{"compound": "As1 Cu3 S3 Se1", "space_group": "R3m, #160", "method": "HSE12", "energy of mixing from Cu3AsS4 and Cu3AsSe4 in the P-43m structure [meV/atom]": 5.483}